Simulation summary

The (211) face of Ti4As3 (titanium arsenide) [I-43d, No. 220] was studied in r2SCAN, where its surface formation energy equals 1.45 J/m².
Within the RPA on the volume (on r²SCAN's orbitals), FeSi-type CoSi is found to have a RPA equilibrium volume of 10.98 Å^3/atom.